{"formula": "AuAl", "sg": "P2₁/m, No. 11", "case": "randomly distributed Al_Au substitutional defects, concentration 12% on the gold sublattice, 6.0 per 100 sites overall", "xc": "DFT-PBEsol", "remark": "the perfect host distorts too; a cell changed shape, which a film might not allow", "density of states at the Fermi level [states/(eV atom)]": 0.24}
{"formula": "amorphous-phase Ga₂O₃", "case": "O vacancy holding one H (charge 0; as H on metal; the missing O was bonded to 3 Ga; nearest metals Ga at 2.2 Å, Ga at 2.4 Å, Ga at 2.6 Å, Ga at 3.1 Å and Ga at 3.3 Å)", "xc": "LAK on r2SCAN geometries", "remark": "not checked against measurements; a learned potential made the glass; this form is never the stable one in HSE06", "standard deviation of the whole ESR pattern from In, Ga and H hyperfine splittings [mT]": 184.0, "standard deviation of the whole ESR pattern from In, Ga and H hyperfine splittings (without the nucleus that adds most) [mT]": 2.4, "participation ratio of the spin (as a share of a cell of about 180 atoms)": 0.016}
{"formula": "amorphous SiO₂ layer between (0001)-oriented ruthenium electrodes with an additional 1.1 oxygen atoms per square nanometre", "case": "Ru atom (bonded to 11 Ru at 2.55 to 2.75 Å; 2.6 Å from the defect's centre; 2.1 Å into the electrode from the electrode's outer plane) at a Ru vacancy (4.2 Å into the electrode from the electrode's outer plane) in a stack", "xc": "PBEsol ΔSCF on r2SCAN geometries", "remark": "atoms' shifts narrowly missed their lab check; one small model of the interface", "difference of the Ru 3d binding energy from that of gaseous RuO4 (the solid's counted from the Fermi level, and the gas's from the vacuum level) [eV]": -14.63, "core-level Ru 3d binding-energy shift (relative to the mean line inside the electrode without the defect) [eV]": -0.04, "initial-state part of the Ru 3d shift (relative to the mean line inside the electrode without the defect) [eV]": 0.05, "final-state (screening) part of the Ru 3d shift (relative to the mean line inside the electrode without the defect) [eV]": -0.09}
{"formula": "the gas-phase dissociative ionization e⁻ + MgCl(OH) → Mg(OH)⁺ + Cl + 2 e⁻", "xc": "PBE0-D3(BJ)//ωB97X-D3(BJ)", "remark": "not checked against measurements", "thermochemical threshold energy at 0 K [eV]": 12.21}
{"formula": "wurtzite AlN with 33.3% Y on the cation sublattice", "case": "(0001) layer biaxially strained by +1%, one quasi-random Al₃₂Y₁₆N₄₈ structure, one polar domain", "xc": "DFT (LDA)", "remark": "not checked against measurements", "elastic constant C11 [GPa]": 250, "elastic constant C12 [GPa]": 133, "elastic constant C13 [GPa]": 123, "elastic constant C33 [GPa]": 208, "elastic constant C44 [GPa]": 82}
{"formula": "gas-phase dissociative ionization e⁻ + As(NMe2) → As + NMe2⁺ + 2 e⁻", "xc": "r2SCAN-D4//ωB97X-D3(BJ)", "remark": "not checked against measurements; a ground state's spin is unsure; the ion is taken intact, though it has a lower isomer", "thermochemical threshold energy at 0 K [eV]": 10.76}
{"formula": "the gas-phase dissociation Mn(allyl) → Mn + allyl", "xc": "B2GP-PLYP-D3(BJ)//ωB97X-D3(BJ)", "remark": "not checked against measurements", "bond dissociation energy at 0 K [eV]": 0.96}
{"formula": "a-HfO₂ with a surface OH coverage of 6.7 per nm²", "case": "reaction O-H* + Ru(EtCp)2 → O-Ru(EtCp)* + EtCpH (Ru(EtCp)2 = bis(ethylcyclopentadienyl)ruthenium) at a full inhibitor layer of butylphosphonic acid (bound by BuPO3H2 + OH* → PC4H10O3* + H2O; 3.3 per nm²), 10 Pa gas pressure, 1.19 nm² cell", "xc": "transition-state theory on r2SCAN+rVV10", "remark": "not checked against measurements; one patch of a glass that a learned potential made; with estimated vibrations", "log10 of the prefactor of the reaction from the adsorbed state in s⁻¹ (250 °C)": 12.5, "log10 of the rate constant of the reaction from the adsorbed state in s⁻¹ (250 °C)": -21.7}
{"formula": "Sb/1H-WS₂ free-standing monolayer with a four-S vacancy cluster made of two adjacent empty columns (one Sb atom)", "case": "at its adsorption site", "xc": "r2SCAN+rVV10", "remark": "this method missed its lab check", "distance from the sheet's mid-plane [Å]": 2.18}
{"formula": "isolated system of one neutral carbon atom and one neutral palladium atom", "case": "ΔE = E_pair − ΣE_atom, lowest electronic state identified", "xc": "scalar-relativistic Hartree-Fock", "remark": "not checked against measurements", "interaction energy (0.15 Å apart) [eV]": 9089.5, "interaction energy (0.2 Å apart) [eV]": 5367.1, "interaction energy (0.25 Å apart) [eV]": 3382.8, "interaction energy (0.3 Å apart) [eV]": 2213.7, "interaction energy (0.35 Å apart) [eV]": 1503.8, "interaction energy (0.4 Å apart) [eV]": 1059.9}
{"formula": "amorphous indium gallium zinc oxide with an atomic ratio of In:Ga:Zn = 1:3:2", "case": "In atom (neighbours O at 2.10, 2.14, 2.14, 2.23, 2.24 and 2.45 Å; nearest metal Ga at 3.09 Å; 2.8 Å from the defect) at interstitial H (charge 0; as H on metal; nearest metals Zn at 1.7 Å, Zn at 1.9 Å, Zn at 2.7 Å, In at 2.8 Å and Zn at 2.8 Å)", "xc": "HSE06 on r2SCAN geometries", "remark": "a learned potential made the glass; this method's Ga and In couplings were 30 to 70% too small in two measured radicals; the isotropic part lacks core polarization; this form is never the stable one in HSE06", "isotropic ¹¹⁵In hyperfine coupling [MHz]": -24.8, "principal ¹¹⁵In hyperfine value (smallest in size) [MHz]": -24.1, "principal ¹¹⁵In hyperfine value (middle in size) [MHz]": -24.9, "principal ¹¹⁵In hyperfine value (largest in size) [MHz]": -25.4}
{"formula": "Al3Zr", "sg": "Pm-3m", "case": "interstitial Cl", "xc": "DFT-r2SCAN", "remark": "not checked against measurements", "formation energy relative to that of Cl's most stable site (extreme Al-rich limit, where a native defect costs no energy) [eV]": 3.27, "formation energy relative to that of Cl's most stable site (extreme Zr-rich limit, where a native defect costs no energy) [eV]": 2.53, "formation energy relative to that of Cl's most stable site (chemical potentials midway between their two extremes) [eV]": 2.59}
{"formula": "rutile TiO₂", "case": "H interstitial, charge +1, Cs symmetry, local vibrational mode: the highest of 2, mainly a stretch of O-H", "xc": "HSE06 at r2SCAN's lattice", "remark": "the perfect host has unstable modes in r2SCAN", "harmonic wavenumber [cm-1]": 3602}
{"formula": "slab model of the monoclinic Hf₀.₅Zr₀.₅O₂ (001) surface (P21/c, free-standing, 6 cation layers)", "case": "alternating Hf and Zr planes, 1 O replaced by NH per 27 Å² cell on each surface", "xc": "one-shot HSE06 on r2SCAN+rVV10 orbitals and geometries", "remark": "not checked against measurements", "surface energy (mean of both faces, relative to the crystal and free NH3 and H2O at 0 K) [J/m2]": 2.2, "energy relative to the bulk monoclinic (P21/c) phase and free NH3 and H2O at 0 K [meV per cation]": 602.1, "energy of the crystal that it was cut from relative to the bulk monoclinic (P21/c) phase [meV per cation]": 0.1, "energy change from the bare film (per O replaced by NH, taking up NH3 and giving off H2O, negative if favorable) [eV]": 1.050}
{"formula": "gas-phase reaction BBr3(NH2Me) → BBr3 + MeNH2", "xc": "a collision-limit estimate on PBE0-D3(BJ)", "remark": "not checked against measurements", "log10 of an upper bound on the high-pressure rate constant in s⁻¹ (200 °C)": 3.0, "log10 of an upper bound on the high-pressure rate constant in s⁻¹ (300 °C)": 5.7, "log10 of an upper bound on the high-pressure rate constant in s⁻¹ (400 °C)": 7.6}
{"formula": "β-Si3N4", "sg": "P63/m", "case": "Au on Si's site, net spin 0 μB at charge -1 and 1 μB at charge -2, in a metastable form at charge -1", "xc": "DD-r2SCAN", "remark": "a lower electronic state was found; such values missed their lab check", "emission width at 0 K (electron capture at charge -1) [eV]": 0.45, "emission width at 0 K (hole capture at charge -2) [eV]": 0.44}
{"formula": "SiO₂/Si(001)", "case": "added S atom (bonded to 1 H at 1.34 Å and 1 Si at 2.12 Å with an angle of 91°; 2.7 Å into the amorphous SiO2 from the interface) at a Si dangling bond (backed by three O) with added SH (charge 0; 3.3 Å into the amorphous SiO2 from the interface) in a stack", "xc": "HSE06 ΔSCF", "remark": "atoms' shifts narrowly missed their lab check; one small model of the interface", "core-level S 2p3/2 binding energy (from the valence band maximum of Si, calibrated to one measured line) [eV]": 163.04}
{"formula": "amorphous In2O3", "case": "O atom (bonded to 3 In at 2.08 to 2.18 Å), defect-free, quenched sample 2", "xc": "r2SCAN with semicore states", "remark": "such values missed their lab check; a learned potential made the glass", "quadrupole coupling C_Q of ¹⁷O [MHz]": 2.94}
{"formula": "reaction (Cp)* → cyclo[CCHCHCHCH]* + H* on Rh(111) precovered with 9.9 O per nm²", "case": "slab cell with a surface area of 1.01 nm²", "xc": "RPBE//rev-vdW-DF2", "remark": "not checked against measurements; the layer rearranges into a higher form than its reference, and a lower one may exist; the search may have missed a lower arrangement of the layer", "reaction energy (each species adsorbed separately) [eV]": 1.12}
{"formula": "the gas-phase reaction SiH3Et → SiH4 + C2H4", "xc": "transition-state theory on ωB97M(2)//PBE0-D3(BJ)", "remark": "not checked against measurements", "log10 of the high-pressure rate constant in s⁻¹ (200 °C)": -25.2, "log10 of the high-pressure rate constant in s⁻¹ (300 °C)": -18.6, "log10 of the high-pressure rate constant in s⁻¹ (400 °C)": -13.9}
{"formula": "clean tungsten (110) surface", "case": "NH3 adsorbed on a full inhibitor layer of (dimethylamino)trimethylsilane (bound by SiMe3(NMe2) → SiC5H14N* + ½ H2; 2.0 per nm²), in-plane cell area 1.48 nm²", "xc": "r2SCAN+rVV10", "remark": "this method missed its lab check on layers' densities and losses; includes a rearrangement of the surface", "molecular adsorption energy (negative if bound) [eV]": -0.40}
{"formula": "hydrogenated a-SiCN containing 39 atom % H (Si₃₆N₂₂C₂₈H₅₄ supercell)", "case": "reaction Si-N + H2O → Si-OH + H-N of one molecule with one Si-N bond, bond selected as typical, Si–N distance 1.72 Å, first shell of 4 N for the attacked Si and 3 Si for the leaving N, Si–N–Si angles involving the bond 120°, 127°", "xc": "r2SCAN+rVV10", "remark": "the glass is a bond-switching model; other bonds change too; the attacked bond doesn't fully break", "zero-point correction to the transition-state energy (relative to the free gas and the empty glass) [eV]": 0.01, "zero-point correction to the reaction energy (from the free gas and the empty glass) [eV]": 0.16}
{"formula": "wurtzite GaN with Sc on 41.7% of the cation sites", "case": "(0001) film at -1% biaxial strain, one quasi-random Ga28Sc20N48 cell, uniform polarization reversal through the layered hexagonal structure", "xc": "r2SCAN+rVV10", "remark": "not checked against measurements", "switching barrier [meV per formula unit]": 319.6, "energy of the reversed state relative to the start, with the dopants left in place [meV per formula unit]": -1.6}
{"formula": "gaseous In(hmds)", "case": "name: (bis(trimethylsilyl)amido)indium", "xc": "r2SCAN-D4//ωB97X-D3(BJ)", "remark": "not checked against measurements", "vertical ionization energy [eV]": 7.79, "adiabatic ionization energy [eV]": 7.42, "vertical electron affinity [eV]": 0.26, "adiabatic electron affinity [eV]": 0.47, "anion vertical detachment energy [eV]": 0.61}